DFT results

DFT (r2SCAN) run on sodium bismuth sulfide (R-3m) finished: static k value = 50.0